Simulation summary

[ωB97X-D3(BJ)] the reactant complex of the gas-phase ligand exchange Sc(MeCp)3 + Al(CH3)3 → Sc(MeCp)2(CH3) + Al(MeCp)(CH3)2, singlet: r_Al–C (bond formed during the reaction) = 2.35 Å, Mayer bond index of the Al-C bond that the reaction creates = 0.40
[DFT-r2SCAN] amorphous In-Zn-O with In:Zn = 2:1, In atom (bonded to 6 O; 3.53 Å from the defect) at interstitial H (charge -1; as a hydroxyl; nearest metals In at 2.4 Å, In at 2.7 Å, In at 2.7 Å, In at 2.8 Å and Zn at 2.8 Å) (remark: not checked against measurements; a learned potential made the glass; the structure isn't a minimum in HSE06; it may ionize in a larger cell; metals trap two of the electrons, and in HSE06 such forms are almost never as stable as charge +1; without the cell's charged background, about 0.2 eV higher per unit of positive charge; with the core hole its sign may differ): initial-state ΔBE(In 1s) vs. the In mean in the defect-free film = 0.05 eV, initial-state ΔBE(In 1s) vs. the same atom without the defect = 0.12 eV
[r2SCAN with a full core hole] amorphous In-Ga-O with In:Ga = 1:5, O atom (neighbours Ga at 1.82 Å (which has 4 O), Ga at 1.89 Å (4 O), Ga at 2.12 Å (5 O); 2.59 Å from the defect) at an O vacancy (charge 0; the missing O was bonded to 3 Ga; nearest metals Ga at 1.4 Å, Ga at 1.7 Å, Ga at 2.1 Å, Ga at 3.1 Å and Ga at 3.6 Å), 1 eV smearing, energy calibration from the experimental ZnO peak position (remark: not checked against measurements; a learned potential made the glass): X-ray absorption cross-section σ at O K-edge peak 1 of 4 = 0.43 Mb, O K-edge XAS intensity at the top of peak 2 of 4 (as a cross section) = 1.13 Mb, σ_abs at the 3rd of 4 O K-edge peaks = 0.71 Mb, oxygen K-edge X-ray absorption cross section at peak 4 of 4 = 0.59 Mb
[PBEsol ΔSCF on r2SCAN+rVV10 geometries] amorphous HfO₂ surface at a coverage of 6.7 OH per nm², Zr atom (in C9H17N2Zr; bonded to 2 N and 5 C, and to 2 O of the surface) of the adsorbed product of the step O-H* + ZrCp(NMe2)3 → O-Zr(C5H5)(NMe2)2* + HNMe2, areal coverage of 0.84 per square nanometer (remark: not checked against measurements; one small patch, and a learned potential made the glass; the product may have lower forms; less sure for a transition metal in a compound): Zr 3d5/2 core-level binding-energy shift relative to Zr bonded to 3 N and 5 C in gaseous ZrCp(NMe2)3 = -0.05 eV